Simulation summary

uncovered (110) face of tungsten, surface W atom (bonded to 10 W, and to O and C of the adsorbate; 0.1 Å above the adsorbate-free surface's top heavy atom; one of 4 alike) beside reacted W(CO)6 (split into C5O5W (on W) and CO (on W)), adsorbed at a surface density of 0.88 × 10¹⁴ per cm² by RPBE ΔSCF on r2SCAN+rVV10 geometries (remark: its lab check passed, but had no case like this; other products may be lower) -> core-level W 4f7/2 binding energy (from the Fermi level, calibrated to one measured line) 31.35 eV, core-level W 4f7/2 binding-energy shift (relative to the substrate's own line) -0.05 eV